Calculated properties

RPA+ on HSE06's orbitals gives Ta interstitial migration in germanium (diamond-cubic, doubly positive, unpaired electrons: 3) (remark: The program warned of gap_may_close) a three-dimensional diffusion barrier of 1.43 eV.